{"formula": "aluminum nitride", "xc": "DFT (PBE)", "bulk modulus [GPa]": 193, "experiment": "bulk modulus 210 GPa (wurtzite, derived from measured elastic constants)"}
{"formula": "fluorite thoria", "xc": "r2SCAN, Reuss's bound at 300 K", "bulk modulus [GPa]": 193, "experiment": "bulk modulus 193 GPa (fluorite)"}